Relaxed structures from a DFT study of interstitial K in MgZnSe2 (P-4m2)

They can include metastable forms and reference structures, such as a clean host or a free molecule. Learned potentials proposed many of the starting structures, and made any amorphous part.

A periodic cell (KMg12Se24Zn12, charge +1), relaxed in r2SCAN+rVV10:
49
Lattice="-4.0806 -8.1612 -5.8158 4.0806 -8.1612 5.8158 -8.1612 4.0806 5.8158" pbc="T T T"
Zn -6.105 -6.057 -2.917
K -2.205 -7.334 -2.74
Se -2.26 -12.663 -1.763
Se -5.923 -8.129 -1.56
Se -1.946 -4.18 -1.484
Se -6.087 -4.091 -1.468
Se -1.924 -9.446 -0.806
Mg -0.381 -11.886 -0.301
Mg -8.037 -8.09 -0.078
Mg -4.035 -4.075 0.011
Mg -8.188 -3.97 -0.05
Mg -4.051 -8.389 0.204
Se -0.161 -14.034 1.253
Se -0.033 -6.217 1.321
Se -8.241 -1.788 1.36
Se -4.056 -6.171 1.463
Se -8.22 -6.049 1.481
Se -4.096 -2.018 1.506
Se 0.002 -1.975 1.488
Se -4.162 -10.358 1.746
Se 0.264 -10.405 1.717
Zn -10.24 -6.529 2.825
Zn -6.133 -6.092 2.812
Zn -1.987 -6.1 2.802
Zn -6.179 -1.918 2.836
Zn -1.972 -10.275 2.91
Zn -2.046 -2.018 2.884
Zn -6.24 -10.19 3.001
Se -1.941 -8.149 4.149
Se -2.038 -4.083 4.206
Se -6.171 -4.022 4.158
Se -6.029 0.066 4.24
Se -6.16 -12.257 4.296
Se 2.049 -8.21 4.275
Se -6.26 -8.068 4.285
Mg -4.019 -8.004 5.543
Mg -4.096 -4.031 5.683
Mg -8.183 -12.167 5.767
Mg 0 -8.147 5.793
Mg -0.022 -4.05 5.78
Mg -8.016 0.022 5.798
Mg -7.988 -4.32 5.907
Se -4.016 -6.075 7.248
Se -4.048 -2.019 7.227
Se 0.047 -6.11 7.312
Zn -6.355 -8.682 7.739
Zn -6.14 -2.324 8.454
Zn -1.987 -6.079 8.647
Zn -5.844 -6.146 8.89

A periodic cell (KMg12Se24Zn12, charge -1), relaxed in r2SCAN+rVV10:
49
Lattice="-4.0806 -8.1612 -5.8158 4.0806 -8.1612 5.8158 -8.1612 4.0806 5.8158" pbc="T T T"
Zn -6.279 -6.239 -2.985
Zn -1.993 -10.446 -2.779
Se -6.018 -4.153 -1.705
Se -2.028 -12.463 -1.524
Se -6.123 -8.183 -1.481
Se -1.98 -4.104 -1.452
Se -2.039 -8.725 -1.085
Mg -7.967 -4.112 -0.191
Mg -4.074 -4.017 -0.062
Mg -8.162 -8.172 0.034
Mg -4.138 -8.22 0.102
Se -7.509 -2.071 1.169
Se -0.348 -14.304 1.363
Se -4.061 -6.066 1.438
Se -8.199 -6.069 1.481
Se -0.008 -6.13 1.466
Se -3.872 -2.025 1.53
Se 0.128 -2.013 1.55
Se -4.179 -10.297 1.579
Se 0.003 -10.245 1.597
K -10.011 -3.319 2.207
Zn 1.999 -6.238 2.848
Zn -2.038 -6.122 2.847
Zn -6.103 -6.043 2.769
Zn -6.202 -10.251 2.914
Zn -2.09 -10.162 2.877
Zn -5.901 -2.038 2.914
Zn -1.892 -2.034 2.927
Zn 2.033 -10.225 2.987
Se -6.18 -8.095 4.048
Se -2.183 -8.106 4.231
Se 1.858 -8.198 4.274
Se -6.083 -4.086 4.271
Se -1.984 -4.096 4.256
Se -6.084 0.002 4.298
Se -6.171 -12.203 4.414
Mg -8.083 -8.161 5.753
Mg -4.299 -8.168 5.814
Mg -0.198 -8.185 5.825
Mg 3.871 -8.185 5.757
Mg -4.026 -4.123 5.774
Mg 0.026 -4.121 5.819
Mg -8.111 0.026 5.823
Mg -8.071 -4.155 5.873
Se -4.124 -2.099 7.305
Se -4.086 -6.082 7.378
Se -0.172 -6.142 7.351
Zn -6.191 -8.578 7.637
Zn -2.116 -6.063 8.8

A periodic cell (KMg12Se24Zn12, atomic moments summing to 0.6 μB), relaxed in r2SCAN+rVV10:
49
Lattice="-4.0806 -8.1612 -5.8158 4.0806 -8.1612 5.8158 -8.1612 4.0806 5.8158" pbc="T T T"
Zn -6.118 -6.08 -2.957
K -2.092 -7.304 -2.868
Se -2.197 -12.633 -1.708
Se -5.97 -8.123 -1.55
Se -1.948 -4.24 -1.502
Se -6.062 -4.096 -1.528
Se -1.975 -9.346 -0.861
Mg -0.285 -11.941 -0.211
Mg -8.071 -8.124 -0.061
Mg -8.116 -4.023 -0.082
Mg -4.079 -12.195 -0.026
Mg -4.012 -4.061 -0.034
Mg -4.067 -8.326 0.165
Se -0.176 -14.089 1.28
Se -7.992 -1.937 1.346
Se -0.036 -6.176 1.367
Se -8.206 -6.073 1.47
Se -4.055 -6.132 1.458
Se -4.001 -2.02 1.494
Se 0.043 -1.98 1.485
Se -4.199 -10.311 1.712
Se 0.104 -10.29 1.733
Zn -10.21 -6.515 2.845
Zn -6.123 -6.079 2.797
Zn -2.006 -6.099 2.829
Zn -6.055 -1.979 2.838
Zn -2.059 -10.196 2.941
Zn -1.983 -2.007 2.887
Zn -6.268 -10.204 2.973
Se -6.264 -8.072 4.21
Se -2.052 -8.1 4.231
Se -6.148 -4.054 4.208
Se -2.018 -4.066 4.22
Se -6.033 0.041 4.24
Se -6.161 -12.234 4.338
Se 1.998 -8.274 4.264
Mg -4.138 -8.048 5.678
Mg -4.071 -4.069 5.714
Mg -0.043 -8.137 5.797
Mg 4.003 -8.088 5.758
Mg -8.053 0.026 5.773
Mg -8.044 -4.263 5.906
Se -4.098 -2.046 7.241
Se -4.016 -6.063 7.309
Se 0.006 -6.096 7.316
Zn -6.227 -8.636 7.559
Zn -6.166 -2.33 8.526
Zn -1.998 -6.058 8.692
Zn -5.966 -6.239 8.828

A periodic cell (KMg12Se24Zn12, charge +1), relaxed in r2SCAN+rVV10 with forces of up to 0.13 eV/Å left:
49
Lattice="-4.0806 -8.1612 -5.8158 4.0806 -8.1612 5.8158 -8.1612 4.0806 5.8158" pbc="T T T"
Zn -6.082 -6.079 -2.836
Se -2.037 -12.223 -1.585
Se -2.044 -8.157 -1.559
Se -6.094 -8.149 -1.544
Se -2.037 -4.083 -1.497
Se -6.128 -4.038 -1.501
Mg -4.062 -12.181 -0.068
Mg -8.117 -8.147 -0.012
Mg -4.063 -8.141 -0.016
Mg -4.086 -4.073 0.009
Mg -8.154 -4.04 0.018
Mg 0.019 -16.04 0.174
Mg 0.043 -4.339 0.172
Se -0.149 -10.193 1.436
Se -4.106 -10.184 1.489
Se -8.146 -6.102 1.489
Se -4.078 -6.115 1.508
Se -8.134 -2.009 1.53
Se -4.049 -2.028 1.506
Se 0.021 -2.027 1.514
Se 0.045 -14.078 1.631
Se -0.008 -6.302 1.627
Zn 1.839 -10.181 2.733
Zn -2.126 -10.188 2.918
Zn -6.127 -10.15 2.868
Zn -10.162 -6.101 2.872
Zn -6.117 -6.105 2.872
Zn -2.095 -6.134 2.938
Zn -6.08 -2.051 2.878
Zn -10.124 -2.026 2.94
Zn -2.022 -2.023 2.891
Se -6.085 -12.168 4.271
Se -2.063 -8.169 4.302
Se -6.12 -8.133 4.257
Se 2.042 -8.126 4.292
Se -6.11 -4.075 4.256
Se -2.028 -4.067 4.256
Se -6.061 -0.022 4.265
K -8.118 2.052 4.383
Mg -8.167 -8.129 5.731
Mg -8.157 -4.092 5.733
Mg -4.105 -8.166 5.793
Mg -0.012 -8.185 5.781
Mg -4.072 -4.034 5.755
Se 0.18 -6.093 7.222
Se -4.066 -6.09 7.253
Se -4.079 -2.028 7.312
Zn -1.797 -6.079 8.519
Zn -6.079 -2.028 8.717

A periodic cell (KMg12Se24Zn12, charge +1), relaxed in r2SCAN+rVV10:
49
Lattice="-4.0806 -8.1612 -5.8158 4.0806 -8.1612 5.8158 -8.1612 4.0806 5.8158" pbc="T T T"
Zn -2.082 -10.149 -2.954
Zn -2.07 -6.062 -2.935
Zn -6.168 -6.226 -2.844
Se -1.946 -12.308 -1.725
Se -2.062 -8.112 -1.558
Se -6.211 -3.992 -1.58
Se -6.144 -8.19 -1.494
Se -2.09 -4.021 -1.539
Mg -4.168 -4.045 -0.085
Mg -0.047 -16.224 -0.023
Mg -8.19 -8.092 0.008
Mg -4.087 -8.06 -0.028
Mg -0.054 -8.111 0.013
Mg -8.203 -4.021 0.004
Mg -0.049 -4.016 -0.009
K -2.674 -12.026 1.135
Se -0.068 -14.188 1.52
Se -8.182 -6.059 1.527
Se -4.195 -6.015 1.467
Se -8.17 -1.984 1.531
Se -0.031 -1.959 1.485
Se -0.109 -10.129 1.565
Se -0.058 -6.057 1.556
Se -4.091 -2.228 1.682
Se -4.154 -9.728 1.781
Zn -2.247 -5.888 2.803
Zn 1.945 -10.133 2.916
Zn -6.176 -6.019 2.928
Zn -1.974 -2.058 2.941
Zn -6.153 -10.096 3.006
Zn -6.182 -2.017 2.98
Zn -2.116 -9.838 3.081
Se -6.159 -12.187 4.287
Se -6.052 -8.025 4.338
Se 1.926 -8.027 4.297
Se -6.158 0.043 4.315
Se -1.944 -7.857 4.443
Se -6.137 -4.036 4.368
Se -1.884 -4.049 4.37
Mg 0.046 -5.724 4.652
Mg -8.049 -8.082 5.752
Mg -4.006 -4.103 5.77
Mg -4.057 -8.059 5.907
Mg 0.022 -8.459 5.999
Se -3.954 -2.036 7.236
Se -0.066 -6.34 7.335
Se -4.156 -6.029 7.41
Zn -5.967 -2.032 8.462
Zn -2.104 -6.083 8.736

A periodic cell (KMg12Se24Zn12, atomic moments summing to 0.6 μB), relaxed in r2SCAN+rVV10:
49
Lattice="-4.0806 -8.1612 -5.8158 4.0806 -8.1612 5.8158 -8.1612 4.0806 5.8158" pbc="T T T"
K -5.084 -5.899 -3.104
Zn -7.832 -5.898 -1.849
Se -1.965 -12.308 -1.528
Se -2.044 -8.141 -1.535
Se -2.15 -4.104 -1.543
Se -6.145 -8.259 -1.437
Se -6.357 -3.84 -1.28
Mg -4.094 -8.196 0.007
Mg -0.069 -4.121 -0.013
Mg -4.181 -4 0.041
Mg -8.181 -8.061 0.056
Mg -8.561 -3.788 0.169
Se -4.031 -10.266 1.449
Se -4.02 -6.092 1.433
Se -0.045 -10.382 1.466
Se 0.032 -6.181 1.481
Se -8.186 -5.968 1.541
Se 0.065 -2.062 1.514
Se -3.919 -2.027 1.577
Se -7.813 -1.881 1.641
Zn 1.984 -10.259 2.85
Zn -6.104 -10.235 2.763
Zn -6.059 -6.01 2.775
Zn -2.072 -10.208 2.902
Zn -10.161 -6.141 2.946
Zn -2.007 -6.129 2.851
Zn -9.847 -2.029 2.926
Zn -1.91 -2.059 2.976
Zn -5.865 -2.034 3.031
Se -6.076 -12.406 3.968
Se -5.972 -8.11 4.005
Se -1.987 -8.151 4.22
Se 2.054 -8.223 4.236
Se -6.088 -4.103 4.308
Se -1.993 -4.139 4.266
Se -6.15 0.018 4.326
Mg -7.922 -8.219 5.576
Mg -4.067 -8.22 5.699
Mg 0.023 -8.242 5.774
Mg -8.158 -4.176 5.813
Mg -4.034 -4.084 5.782
Mg 0.039 -4.147 5.77
Se -7.024 -10.372 6.623
Se -4.201 -6.181 7.212
Se 0.01 -6.198 7.255
Se -4.102 -2.032 7.282
Zn -2.153 -6.328 8.46
Zn -6.099 -2.083 8.69
Mg -3.968 -4.269 11.414

A periodic cell (KMg12Se24Zn12, atomic moments summing to 0.6 μB), relaxed in r2SCAN+rVV10 with forces of up to 0.17 eV/Å left:
49
Lattice="-4.0806 -8.1612 -5.8158 4.0806 -8.1612 5.8158 -8.1612 4.0806 5.8158" pbc="T T T"
Zn -6.291 -6.301 -3.149
Zn -3.778 -5.885 -1.858
Se -6.054 -4.204 -1.85
Se -1.996 -12.267 -1.569
Se -2.063 -8.218 -1.451
Se -6.149 -8.119 -1.486
Se -2.236 -3.868 -1.351
Mg -8.004 -4.224 -0.223
Mg -4.027 -12.213 -0.039
Mg -0.08 -3.999 -0.005
Mg -4.095 -8.035 0.054
Mg -4.416 -3.756 0.141
Se -7.008 -2.142 0.795
Se -0.096 -14.335 1.409
Se 0.042 -10.223 1.427
Se 0.07 -6.064 1.422
Se -4.102 -10.162 1.466
Se -8.088 -6.083 1.522
Se -4.1 -5.936 1.528
Se 0.167 -2.018 1.547
Se -3.718 -1.853 1.637
K -9.332 -1.886 2.466
Zn -2.022 -10.193 2.751
Zn -1.969 -5.969 2.755
Zn -6.093 -10.203 2.884
Zn 1.996 -10.178 2.889
Zn -6.071 -6.1 2.948
Zn -5.786 -1.979 2.917
Zn -10.082 -6.103 2.966
Zn -1.766 -2.002 3.015
Se -1.884 -8.066 3.985
Se 2.075 -8.134 4.216
Se -6.091 -12.247 4.269
Se -6.037 -8.188 4.304
Se -1.997 -4.068 4.298
Se -6.101 -4.017 4.274
Se -6.189 0.026 4.273
Mg -3.818 -8.14 5.575
Mg -0.001 -8.187 5.708
Mg -8.137 -8.189 5.76
Mg -8.162 -4.069 5.792
Mg -4.061 -4.12 5.809
Mg -4.137 0.01 5.826
Mg -8.157 4.018 5.763
Se -0.155 -6.14 7.215
Se -4.126 -6.236 7.286
Se -4.042 -2.056 7.313
Zn -2.113 -6.119 8.685
Zn -6.091 -2.028 8.666

A periodic cell (KMg12Se24Zn12, charge -1), relaxed in r2SCAN+rVV10:
49
Lattice="-4.0806 -8.1612 -5.8158 4.0806 -8.1612 5.8158 -8.1612 4.0806 5.8158" pbc="T T T"
Se -2.014 -12.336 -1.463
Se -2.035 -8.198 -1.453
Se -6.079 -8.095 -1.4
Se -2.199 -4.02 -1.414
Se -6.39 -3.473 -0.985
Mg -8.144 -8.055 0.044
Mg -0.059 -4.068 0.011
Mg -4.064 -8.151 0.081
Mg -0.013 -8.24 0.074
Mg -8.6 -3.816 0.22
Mg -4.213 -3.847 0.164
Se -0.177 -10.351 1.523
Se -4.114 -10.233 1.537
Se -0.048 -6.127 1.494
Se -4.069 -6.008 1.472
Se -8.174 -5.999 1.55
Se 0.099 -2.109 1.599
Se -3.974 -1.868 1.703
Se -7.984 -1.915 1.822
Zn -2.156 0.337 1.777
K -1.385 -13.385 2.714
Zn 1.913 -10.288 2.814
Zn -6.09 -5.998 2.84
Zn -6.181 -10.259 2.901
Zn 2.001 -6.145 2.858
Zn -2.069 -6.003 2.881
Zn -2.176 -10.054 3.033
Zn -10.138 -6.192 2.981
Zn -10.027 -1.997 3.119
Zn -5.965 -1.99 3.095
Zn -1.877 -2.007 3.076
Se 1.925 -8.236 4.095
Se -6.008 -8.096 4.092
Se -6.318 -12.311 4.232
Se -2.117 -7.979 4.272
Se -2.057 -4.053 4.338
Se -6.109 -4.091 4.388
Se -6.131 0.076 4.399
Mg -7.969 -8.178 5.642
Mg -0.047 -8.105 5.724
Mg -4.133 -8.269 5.842
Mg -0.022 -4.119 5.836
Mg 3.845 -8.153 5.868
Mg -4.076 -4.106 5.89
Se -7.203 -10.217 6.88
Se -4.212 -6.198 7.308
Se -0.185 -6.119 7.331
Se -4.12 -1.998 7.312
Zn -2.169 -6.149 8.681

A periodic cell (KMg12Se24Zn12, charge -1), relaxed in r2SCAN+rVV10 with forces of up to 0.11 eV/Å left:
49
Lattice="-4.0806 -8.1612 -5.8158 4.0806 -8.1612 5.8158 -8.1612 4.0806 5.8158" pbc="T T T"
Mg -4.111 -8.152 -5.776
Zn -2.041 -10.212 -2.848
Zn -5.987 -6.262 -2.791
Zn -2.05 -6.079 -2.747
Se -2.019 -12.28 -1.509
Se -6.08 -8.305 -1.478
Se -2.075 -3.975 -1.471
Se -2.036 -8.177 -1.449
Se -6.103 -4.557 -1.154
Mg -4.075 -8.221 0.071
Mg -8.104 -8.113 0.051
Mg -8.212 -3.909 0.093
Mg -4.044 -4.177 0.158
Se -4.101 -10.313 1.455
Se 0.012 -6.122 1.479
Se -4.028 -2.007 1.482
Se 0.065 -14.247 1.562
Se -4.001 -6.215 1.614
Se -8.23 -6.063 1.555
Se 0.017 -2.037 1.552
Se -8.191 -1.951 1.764
Zn -6.196 -10.32 2.76
K -1.125 -10.492 2.902
Zn -6.143 -6.094 2.855
Zn -2.031 -2.094 2.907
Zn -6.028 -1.927 2.888
Zn -1.965 -6.116 2.962
Zn -3.776 -10.208 4.085
Se -6.073 -8.229 4.08
Se -6.006 -3.997 4.129
Se -6.189 -12.275 4.319
Se 2.046 -8.151 4.273
Se -2.017 -4.08 4.286
Se -1.977 -7.979 4.429
Se -6.054 0.025 4.359
Mg -8.026 -8.247 5.668
Mg -8.021 -4.008 5.676
Mg -4.109 -8.213 5.842
Mg -4.087 -4.174 5.782
Mg 0.004 -4.176 5.807
Mg -8.143 0.033 5.809
Mg 0.043 -8.078 5.862
Se -7.248 -6.122 6.731
Se -4.152 -2.089 7.261
Se -3.789 -6.148 7.36
Se 0.177 -6.117 7.437
Zn -5.815 -6.076 8.689
Zn -6.128 -2.042 8.691
Zn -1.85 -6.13 8.792

A periodic cell (KMg12Se24Zn12, charge +1), relaxed in r2SCAN+rVV10 with forces of up to 0.13 eV/Å left:
49
Lattice="-4.0806 -8.1612 -5.8158 4.0806 -8.1612 5.8158 -8.1612 4.0806 5.8158" pbc="T T T"
Zn -6.143 -6.582 -2.938
Zn -2.142 -10.2 -2.788
Se -6.32 -8.609 -1.692
Se -2.078 -4.027 -1.621
Se -2.066 -12.258 -1.467
Se -2.166 -8.079 -1.507
Se -5.983 -5.355 -0.786
Mg -4.429 -7.829 -0.25
Mg -4.108 -12.186 -0.019
Mg -8.181 -8.146 0.011
Mg -3.897 -4.319 0.125
Mg -8.1 -4.299 0.208
Se -4.226 -9.976 1.302
Se -0.047 -9.948 1.386
Se -4.09 -2.148 1.378
Se 0.043 -2.031 1.449
Se -0.052 -14.214 1.52
Se 0.079 -6.077 1.484
Se -8.135 -2.1 1.499
Se -8.232 -6.27 1.766
Se -3.805 -6.336 1.753
Zn -2.268 -8.723 2.005
Zn -2.036 -2.338 2.688
Zn -10.205 -2.018 2.849
Zn -6.066 -2.036 2.835
K -2.146 -11.563 2.949
Zn -6.096 -10.164 2.931
Zn 2.002 -10.088 2.863
Zn -6.047 -6.205 2.94
Zn -1.753 -6.171 3.115
Se -6.021 -4.08 4.183
Se -6.106 -0.02 4.242
Se -5.923 -12.226 4.293
Se 2.143 -8.108 4.278
Se -2.033 -4.151 4.315
Se -1.922 -8.292 4.375
Se -6.06 -8.191 4.37
Mg -8.098 -3.914 5.582
Mg -8.165 0.038 5.719
Mg -8.032 -12.181 5.779
Mg 0.165 -8.162 5.845
Mg -8.149 -8.056 5.787
Mg -4.084 -4.081 5.832
Mg -4.014 -8.172 5.858
Se 0.023 -6.073 7.349
Se -4.077 -6.116 7.353
Se -4.029 -2.045 7.351
Zn -2.034 -6.115 8.739
Zn -6.05 -1.998 8.702

A periodic cell (KMg12Se24Zn12, charge +1), relaxed in r2SCAN+rVV10:
49
Lattice="-4.0806 -8.1612 -5.8158 4.0806 -8.1612 5.8158 -8.1612 4.0806 5.8158" pbc="T T T"
Zn -6.108 -6.471 -2.877
Zn -2.164 -10.209 -2.787
Se -6.274 -8.587 -1.698
Se -2.101 -4.021 -1.619
Se -2.072 -12.27 -1.481
Se -2.155 -8.081 -1.514
Se -5.996 -5.397 -0.686
Mg -4.37 -8.043 -0.172
Mg -0.032 -12.116 -0.002
Mg -8.129 -8.145 0.016
Mg -4.03 -12.255 0.078
Mg -3.827 -4.475 0.209
Mg -8.125 -4.326 0.242
Se -0.014 -9.898 1.356
Se -4.073 -2.227 1.359
Se 0.039 -2.024 1.439
Se -0.05 -14.19 1.532
Se -4.096 -10.116 1.475
Se 0.092 -6.054 1.46
Se -8.112 -2.112 1.514
Se -3.78 -6.462 1.805
Se -8.237 -6.295 1.803
Zn -2.229 -8.684 2.062
Zn -2.023 -2.327 2.707
Zn -6.033 -2.066 2.836
Zn -10.206 -2.011 2.844
Zn -6.071 -10.203 2.987
Zn -6.061 -6.247 2.987
Zn -1.698 -6.097 3.129
K -1.632 -11.203 3.517
Se -5.972 -4.106 4.191
Se -5.945 -12.266 4.34
Se 2.136 -8.091 4.277
Se -6.075 -0.057 4.258
Se -6.072 -8.219 4.421
Se -1.883 -8.162 4.446
Se -1.965 -4.109 4.363
Mg -8.078 -3.883 5.544
Mg -8.155 0.061 5.695
Mg -8.052 -12.16 5.797
Mg -4.036 -4.087 5.848
Mg -4.011 -8.17 5.889
Mg 0.208 -8.189 5.906
Se -4.053 -6.118 7.379
Se 0.04 -6.135 7.406
Se -3.981 -2.048 7.364
Zn -6.135 -5.978 8.668
Zn -6.031 -1.994 8.676
Zn -2.012 -6.142 8.773

A periodic cell (KMg12Se24Zn12, atomic moments summing to 0.6 μB), relaxed in r2SCAN+rVV10:
49
Lattice="-4.0806 -8.1612 -5.8158 4.0806 -8.1612 5.8158 -8.1612 4.0806 5.8158" pbc="T T T"
Zn -6.075 -6.141 -2.992
Se -2.005 -8.286 -1.86
Se -1.846 -4.009 -1.827
Se -6.103 -8.201 -1.622
Se -6.018 -4.145 -1.55
Se -2.042 -12.187 -1.489
Mg -3.8 -4.141 -0.285
Mg -3.987 -8.341 -0.231
Mg -8.104 -4.096 -0.074
Mg -8.109 -8.177 -0.046
Mg -0.48 -7.792 0.208
Se -2.953 -6.31 0.83
Se 0.012 -14.217 1.418
Se -8.135 -6.128 1.427
Se -0.098 -2.067 1.398
Se -8.1 -2.042 1.412
Se -4.003 -10.222 1.486
Se -0.012 -10.012 1.521
Se -4.131 -2.239 1.463
Se 0.329 -5.91 1.685
Zn -10.28 -6.296 2.648
K -5.104 -5.565 2.614
Zn -10.166 -2.05 2.736
Zn -2.087 -2.094 2.835
Zn -1.993 -10.223 2.919
Zn -6.173 -1.959 2.908
Zn -5.969 -10.113 2.958
Zn -1.709 -6.104 2.961
Zn -7.8 -5.79 3.983
Se -6.056 -12.209 4.241
Se -6.045 0.091 4.221
Se -2.007 -8.152 4.275
Se 2.09 -8.163 4.313
Se -6.08 -8.086 4.277
Se -2.17 -4.083 4.286
Se -6.404 -3.71 4.596
Mg -8.117 -0.029 5.711
Mg -8.087 -12.219 5.773
Mg 0.02 -8.265 5.814
Mg -4.072 -8.123 5.782
Mg -8.113 -8.004 5.814
Mg -0.06 -4.116 5.777
Mg -4.199 -3.939 5.88
Se -4.007 -6.042 7.247
Se 0.039 -6.17 7.275
Se -3.918 -1.958 7.398
Zn -6.053 -5.977 8.583
Zn -1.989 -6.05 8.659
Zn -5.864 -2.002 8.857

A periodic cell (KMg12Se24Zn12, atomic moments summing to 0.6 μB), relaxed in r2SCAN+rVV10:
49
Lattice="-4.0806 -8.1612 -5.8158 4.0806 -8.1612 5.8158 -8.1612 4.0806 5.8158" pbc="T T T"
Zn -6.038 -6.156 -2.918
Se -1.914 -12.304 -1.554
Se -6.064 -8.204 -1.548
Se -1.958 -8.188 -1.545
Se -6.111 -4.137 -1.49
Se -2.01 -4.107 -1.477
Mg -4.007 -8.231 -0.049
Mg -12.216 -4.091 0.034
Mg -4.068 -4.134 0.017
Mg -8.103 -4.104 0.067
Mg -0.103 -12.044 0.256
Se -3.957 -10.316 1.404
Se 0.078 -14.251 1.522
Se -8.122 -6.192 1.534
Se -4.144 -6.204 1.524
Se -0.013 -6.175 1.516
Se 0.035 -2.064 1.545
Se -8.176 -1.958 1.457
Se -4.052 -2.029 1.453
Se -0.104 -10.057 1.812
Zn -2.068 -6.159 2.848
Zn -6.101 -1.771 2.764
Zn -10.166 -6.157 2.918
Zn -6.142 -5.797 2.909
Zn -2.039 -2.065 2.871
Zn -10.14 -2.037 2.931
Zn 2.028 -10.182 3.022
Zn -2.15 -10.192 3.062
K -6.129 -9.202 3.277
Se -6.178 -3.713 4.142
Se -2.077 -4.128 4.214
Se -6.089 0.089 4.316
Se -6.054 -12.167 4.393
Se -2.198 -8.106 4.371
Se 2.046 -8.118 4.366
Se -6.173 -6.955 5.05
Mg -4.229 -4.249 5.652
Mg 0.045 -4.192 5.683
Mg -0.053 -8.153 5.775
Mg -8.064 -4.177 5.81
Mg -4.028 -0.054 5.769
Mg -8.127 -0.031 5.848
Mg -4.081 -7.908 6.062
Se -4.183 -2.157 7.176
Se 0.085 -6.157 7.35
Se -3.996 -5.933 7.611
Zn -2.088 -3.619 7.6
Zn -6.12 -2.108 8.677
Zn -1.879 -6.046 8.856

A periodic cell (KMg12Se24Zn12, charge -1), relaxed in r2SCAN+rVV10:
49
Lattice="-4.0806 -8.1612 -5.8158 4.0806 -8.1612 5.8158 -8.1612 4.0806 5.8158" pbc="T T T"
Zn -2.192 -10.281 -3.063
Zn -6.173 -5.989 -3.001
Se -2.186 -8.235 -1.775
Se -6.228 -7.957 -1.605
Se -2.238 -12.173 -1.469
Se -2.037 -4.176 -1.535
Se -6.154 -4.047 -1.532
Mg -4.162 -8.089 -0.148
Mg -0.093 -12.218 -0.049
Mg -0.273 -8.138 0.011
Mg -8.173 -4.128 0.021
Mg -4.112 -4.115 -0.039
Mg -0.043 -0.071 0.011
Mg -4.243 -11.98 0.122
Se -0.075 -14.281 1.427
Se -8.312 -6.219 1.437
Se -8.225 -2.019 1.441
Se 0.074 -10.262 1.541
Se -4.286 -6.104 1.473
Se -0.202 -2.18 1.463
Se -4.142 -2.065 1.479
Se -3.993 -10.007 1.664
Zn -2.198 -7.806 1.726
K -1.381 -5.242 2.739
Zn -6.276 -6.145 2.821
Zn -10.27 -2.074 2.791
Zn -6.206 -2.116 2.848
Zn -1.886 -10.158 3.03
Zn -2.199 -1.865 2.954
Zn -5.986 -10.162 3.051
Se -6.034 0.05 4.04
Se -6.345 -4.152 4.194
Se -6.13 -12.264 4.341
Se 2.01 -8.197 4.31
Se -6.162 -8.088 4.347
Se -2.033 -8.089 4.371
Se -2.331 -3.427 4.773
Mg -8.006 -0.011 5.588
Mg -4.099 -8.069 5.814
Mg -0.015 -8.14 5.847
Mg -4.157 -0.139 5.791
Mg -4.524 -3.836 5.979
Se -7.242 -2.04 6.835
Se -0.018 -5.992 7.228
Se -4.11 -6.008 7.316
Se -3.933 -1.937 7.601
Zn -2.026 -6.013 8.615
Zn -6.084 -6.185 8.738
Zn -5.981 -1.992 8.888

A periodic cell (KMg12Se24Zn12, charge -1), relaxed in r2SCAN+rVV10:
49
Lattice="-4.0806 -8.1612 -5.8158 4.0806 -8.1612 5.8158 -8.1612 4.0806 5.8158" pbc="T T T"
Mg -4.091 -8.118 -5.729
Zn -2.106 -10.236 -2.904
Zn -5.895 -6.146 -2.753
Se -2.186 -12.276 -1.586
Se -6.121 -8.209 -1.495
Se -2.042 -8.203 -1.481
Se -2.026 -4.012 -1.484
Se -6.125 -4.191 -1.323
Mg -4.09 -8.213 0.044
Mg 0.018 -4.114 0.043
Mg -4.06 -4.127 0.121
Mg -8.176 -4.013 0.106
Mg -0.214 -12.044 0.19
Se -4.064 -1.901 1.393
Se -0.147 -6.186 1.537
Se -8.263 -6.14 1.507
Se -0.059 -2.049 1.528
Se -8.194 -1.895 1.513
Se 0.126 -14.265 1.593
Se -4.32 -10.198 1.554
Se -4.149 -6.179 1.557
Zn -2.226 -11.62 1.823
Zn -6.088 -1.878 2.756
Zn -6.32 -10.227 2.899
Zn -6.236 -6.167 2.895
Zn 1.922 -6.121 2.871
Zn -2.112 -2.026 2.887
Zn -2.167 -6.075 3.001
Zn -10.127 -2.036 2.988
K -0.474 -9.927 3.405
Se -6.143 -3.95 4.001
Se -6.365 -8.215 4.243
Se -2.284 -4.003 4.283
Se -6.126 -12.177 4.411
Se 2.001 -8.081 4.402
Se -6.072 -0.001 4.351
Se -2.225 -7.869 4.561
Mg -8.051 -4.027 5.683
Mg -0.206 -3.973 5.704
Mg -4.396 -7.943 5.882
Mg -0.113 -7.847 5.944
Mg -4.4 -4.267 5.853
Mg -4.058 -0.073 5.88
Se -6.873 -5.953 6.786
Se -4.251 -2.161 7.305
Se -3.612 -6.079 7.494
Se 0.223 -5.881 7.467
Zn -1.709 -6.053 8.94
Zn -5.559 -5.996 8.864
